Calculations on Ti₅Si (Cmmm) with r²SCAN+rVV10 yield a DOS within ~0.2 eV of EF of 0.978 states/eV per atom.

With GGA-PBEsol, we obtain for LaY2RhPd2Sn3 (Amm2) a DOS within ~0.2 eV of EF of 0.502 states/eV per atom.